the reaction C2H6* → C2H5* + H* on Sc/Si-terminated ScSi(010) (axes c < a < b) was studied in optB88-vdW//rev-vdW-DF2 (remark: the same calculation in rev-vdW-DF2 missed its lab check), where its activation energy (E_a) relative to the adsorbed reactant state equals 1.15 eV and its apparent activation energy relative to the gas-phase reactant equals 0.74 eV.